Simulation summary

ωB97M-V//ωB97X-D3(BJ) run on the gas-phase dissociation RuCp(allyl)⁻ → RuCp⁻ + allyl (remark: not checked against measurements; a ground state's spin is unsure) finished: 0 K dissociation energy = 3.95 eV
ωB97M-V//ωB97X-D3(BJ) run on the gas-phase dissociation GeH3(SMe)⁺ → GeH2(SMe)⁺ + H (remark: not checked against measurements) finished: 0 K dissociation energy = 1.69 eV
ωB97M-V//ωB97X-D3(BJ) run on the gas-phase dissociation Co(CO)3(NO)⁺ → Co(CO)3 + NO⁺ (remark: not checked against measurements; spin-contaminated) finished: 0 K dissociation energy = 3.36 eV
ωB97M-V//ωB97X-D3(BJ) run on the gas-phase dissociation V(OMe)⁻ → V + OCH3⁻ (remark: not checked against measurements; a ground state's spin is unsure) finished: 0 K dissociation energy = 2.99 eV
ωB97M-V//ωB97X-D3(BJ) run on gas-phase dissociation Ru(allyl)Br⁺ → RuBr + allyl⁺ (remark: not checked against measurements; unsure, as CCSD(T) disagrees; a ground state's spin is unsure) finished: 0 K dissociation energy = 2.99 eV
ωB97M-V//ωB97X-D3(BJ) run on gas-phase dissociation [(ZnF2)2]⁻ (rearranged) → ZnF2⁻ + ZnF2 (remark: not checked against measurements) finished: 0 K dissociation energy = 2.32 eV
ωB97M-V//ωB97X-D3(BJ) run on the gas-phase dissociation GeHMeCl2⁻ → GeHMeCl + Cl⁻ (remark: not checked against measurements) finished: 0 K dissociation energy = 1.39 eV
ωB97M-V//ωB97X-D3(BJ) run on gas-phase dissociation Ru(allyl)2(cod)⁻ (rearranged) → Ru(allyl)(cod) + allyl⁻, cod: 1,5-cyclooctadiene (remark: not checked against measurements; the ion is at best metastable) finished: 0 K dissociation energy = 1.93 eV
ωB97M-V//ωB97X-D3(BJ) run on the gas-phase dissociation GeFBr⁻ → GeBr⁻ + F (remark: not checked against measurements) finished: 0 K dissociation energy = 5.27 eV
ωB97M-V//ωB97X-D3(BJ) run on the gas-phase dissociation GeMe3(NSi2H6)⁺ → GeMe2(NSi2H6)⁺ + CH3 (remark: not checked against measurements) finished: 0 K dissociation energy = 1.05 eV
ωB97M-V//ωB97X-D3(BJ) run on gas-phase dissociation Si(NMe2)(OMe)3⁺ → Si(OMe)3⁺ + NMe2 (remark: not checked against measurements) finished: 0 K dissociation energy = 2.72 eV
ωB97M-V//ωB97X-D3(BJ) run on dissociation of gaseous GeCl3(NCO)⁺ into GeCl2(NCO) and Cl⁺ (remark: not checked against measurements) finished: 0 K dissociation energy = 5.83 eV
ωB97M-V//ωB97X-D3(BJ) run on H⁻ formation from gas-phase SbH3⁻ by neutral loss of SbH2 (remark: not checked against measurements; the ion is at best metastable) finished: 0 K dissociation energy = 1.36 eV
ωB97M-V//ωB97X-D3(BJ) run on the gas-phase dissociation Co(SiH3)(CO)⁻ → Co(SiH3)⁻ + CO (remark: not checked against measurements; unsure, as CCSD(T) disagrees; spin-contaminated; a ground state's spin is unsure) finished: 0 K dissociation energy = 1.76 eV
ωB97M-V//ωB97X-D3(BJ) run on TaCl2Br⁻(g) → TaClBr⁻(g) + Cl(g) (remark: not checked against measurements; a ground state's spin is unsure) finished: 0 K dissociation energy = 4.60 eV
ωB97M-V//ωB97X-D3(BJ) run on dissociation of gaseous SiH3(CF3)⁺ into isomerized SiH2(CF3)⁺ and atomic H (remark: not checked against measurements; the ion is at best metastable) finished: 0 K dissociation energy = -0.25 eV
ωB97M-V//ωB97X-D3(BJ) run on dissociation of gaseous CrOCl3⁺ into CrOCl2 and Cl⁺ (remark: not checked against measurements; unsure, as CCSD(T) disagrees; the double hybrid and the other functionals disagree) finished: 0 K dissociation energy = 4.64 eV
ωB97M-V//ωB97X-D3(BJ) run on gas-phase I-loss channel [SiCl3I]⁺ → [SiCl3]⁺ + I (remark: not checked against measurements) finished: 0 K dissociation energy = 1.12 eV
ωB97M-V//ωB97X-D3(BJ) run on dissociation of gaseous Re(OH)4⁻ into Re(OH)3⁻ and OH (remark: not checked against measurements; a ground state's spin is unsure) finished: 0 K dissociation energy = 4.48 eV
ωB97M-V//ωB97X-D3(BJ) run on HfCl3(NC4H8)⁻(g) → HfCl3(g) + NC4H8⁻(g), ligand: pyrrolidino (remark: not checked against measurements) finished: 0 K dissociation energy = 4.29 eV
ωB97M-V//ωB97X-D3(BJ) run on dissociation of gaseous (COF)2⁺ into OCFCO and F⁺, parent molecule: oxalyl fluoride (remark: not checked against measurements) finished: 0 K dissociation energy = 10.38 eV
ωB97M-V//ωB97X-D3(BJ) run on gas-phase dissociation ZnCl(OtBu)⁺ → Zn(OtBu)⁺ + Cl (remark: not checked against measurements) finished: 0 K dissociation energy = 3.30 eV
ωB97M-V//ωB97X-D3(BJ) run on gas-phase dissociation Rh(MeCp)2⁻ → Rh(MeCp)⁻ + MeCp (remark: not checked against measurements; a ground state's spin is unsure) finished: 0 K dissociation energy = 3.43 eV
ωB97M-V//ωB97X-D3(BJ) run on the gas-phase dissociation Hf(GeH3)Cl3⁺ → Hf(GeH3)Cl2 + Cl⁺ (remark: not checked against measurements) finished: 0 K dissociation energy = 9.42 eV